First-principles data

r²SCAN run on monoclinic Fe5O8 [C2/m], (100) face, slab thickness = 9.5 Å finished: max. atomic spin moment m_s = 4.005 μ_B
mBEEF run on Mg2HgZn5S8 [P3m1], neutral Zn vacancy (site 3 of 5), 64-atom cell finished: max. atomic spin moment m_s = 0.273 μ_B
HSEsol run on rhombohedral MgMnO6Sc2 [R-3], (11-20) face, slab thickness = 10.5 Å finished: max. atomic spin moment m_s = 2.727 μ_B
r2SCAN+D3(BJ) run on monoclinic Al2Cl8Ti [C2/c] finished: max. atomic spin moment m_s = 1.641 μ_B
GGA-PBEsol run on orthorhombic ClGdO3Se [Pnma], (010) face, slab thickness = 10.5 Å finished: max. atomic spin moment m_s = 6.850 μ_B
vdW-DF2 run on hexagonal CKO5Pu [P63/mmc] finished: max. atomic spin moment m_s = 3.176 μ_B
r2SCANh run on Cu4CoSnSiS7 [P1] (remark: not the ground state) finished: max. atomic spin moment m_s = 2.445 μ_B
r²SCAN run on Sr2CuCrO3S [P4/nmm] finished: max. atomic spin moment m_s = 2.440 μ_B
HISS run on triclinic BaFeN3 [P-1] finished: max. atomic spin moment m_s = 0.946 μ_B
r²SCAN run on tetragonal potassium tetrabromoplatinate (K2PtBr4) [P4/mmm], sulfur at the bromine position (SBr), 1-in-16 replacement (remark: doubtful: the result may have an error that comes from the set-up or the analysis) finished: max. atomic spin moment m_s = 0.386 μ_B
r²SCAN run on orthorhombic AlCrSe3 [Cmc21], sheet, layer count 2 finished: max. atomic spin moment m_s = 3.054 μ_B
r²SCAN run on GdPdSb, (10-10) film, approximately 8 Å thick, with Ni on the outermost Pd sites finished: max. atomic spin moment m_s = 6.837 μ_B
r2SCAN+SOC run on hexagonal CePdSb [P63/mmc], (11-20) face, slab thickness = 4.6 Å finished: max. atomic spin moment m_s = 0.963 μ_B, largest orbital moment magnitude on any atom = 0.200 μ_B
GGA-PBEsol run on rhombohedral F6MnNi [R-3], (11-20) face, slab thickness = 12.4 Å finished: max. atomic spin moment m_s = 2.657 μ_B
v2-sregTM run on monoclinic CdI4V [C2/m], sheet, 1-layer finished: max. atomic spin moment m_s = 2.593 μ_B
GGA-PBEsol run on cubic lithia (Li2O) [Fm-3m], manganese at the lithium position (MnLi), 1-in-32 replacement finished: max. atomic spin moment m_s = 3.471 μ_B
HSE06 run on infinite-layer LaNiO2 finished: max. atomic spin moment m_s = 1.030 μ_B
r2SCAN+rVV10 run on trigonal H6MnNaRb2 [P-3m1], neutral rubidium-site vacancy (VRb), 60 atoms/cell (remark: doubtful: differences from other cells or methods may come from unequal k-meshes, smearings or other settings) finished: max. atomic spin moment m_s = 1.954 μ_B
GGA-PBEsol run on trigonal Ba2Sr7 [P-31m], neutral hydrogen at an interstitial site (H_i), 27 atoms/cell finished: max. atomic spin moment m_s = 0.143 μ_B
r2SCAN+D3(BJ) run on Mg2NiBr6 [C2/m] finished: max. atomic spin moment m_s = 1.552 μ_B
HISS run on orthorhombic AsRhTi [Pnma], manganese at the titanium position (MnTi), 1-in-8 replacement finished: max. atomic spin moment m_s = 4.409 μ_B
r2SCAN+D3(BJ)-ATM run on orthorhombic PdRb2SSe [Cmc21], neutral rubidium-site vacancy (VRb) (9-fold site), 30 atoms/cell finished: max. atomic spin moment m_s = 0.112 μ_B
DD-RSH-CAM run on tetragonal At2Cl2Cs2Pb [I4/mmm], neutral hydrogen at an interstitial site (H_i), 35 atoms/cell (remark: doubtful: differences from other cells or methods may come from unequal k-meshes, smearings or other settings) finished: max. atomic spin moment m_s = 0.353 μ_B
GGA-PBEsol run on Bi2F12Zn, oxygen at the fluorine position (OF) (site 2 of 6) in a sheet, O doping level: 8.33% (remark: doubtful: two programs disagree under PBEsol) finished: max. atomic spin moment m_s = 0.779 μ_B
HSE06 run on Ag2Cr2TiSe6 [P-31m] finished: max. atomic spin moment m_s = 3.097 μ_B
r²SCAN run on trigonal BaCoO2 [P3121] finished: max. atomic spin moment m_s = 2.451 μ_B
r²SCAN run on CuZn2P2O8 [P-1], (001) surface, 18.4 Å film finished: max. atomic spin moment m_s = 0.703 μ_B
r²SCAN run on tetragonal Ru2SiV [P4/mmm] finished: max. atomic spin moment m_s = 1.079 μ_B
HSE06 run on MnPtSe4 [C2/m], sheet, 1 layer (remark: not the ground state) finished: max. atomic spin moment m_s = 3.679 μ_B
mTASK run on quadruple perovskite Al4Mn3O12Y (remark: not the ground state) finished: max. atomic spin moment m_s = 3.958 μ_B
HSE06 run on monoclinic F4IrO2Rb2 [C2/m] (remark: doubtful: the cells may be in different spin or electronic states, so their differences needn't come from the stated change) finished: max. atomic spin moment m_s = 0.371 μ_B
mBJ run on Cu2MgZnP4O14 [C2] finished: max. atomic spin moment m_s = 0.855 μ_B